As measured, unstrained BaCl2 (Pnma) has a static permittivity of 9.81 (298 K). At the LDA level, fluorite-type barium chloride (uniaxially strained by +1.5% along [001], zero transverse strain) shows a static permittivity of 7.1.
According to PBEsol, the Cu-Ga-Al compound CuGaAl (F4̄3m) has an energy of formation of -0.15 eV/atom.